Calculated properties

When a Cl atom (bonded to Ga, and to Hf of the surface) of intact adsorbed GaCl3 on amorphous HfO2 with 6.7 OH per nm² (coverage 0.84 per nm²) is calculated with r2SCAN on r2SCAN+rVV10 geometries (remark: one small patch, and a learned potential made the glass; a bond of the surface opens), the Bader charge on Cl in the ground state is -0.63 e, the Bader charge on Cl in the core-hole state, including the charge of the hole is 0.07 e and the ΔN_Bader of the adsorbate (core-hole state minus ground state, overestimates charge transfer) is 0.15.